r²SCAN predicts that cubic Laves phase CuBe$_2$ has a bulk elastic modulus of 146 GPa.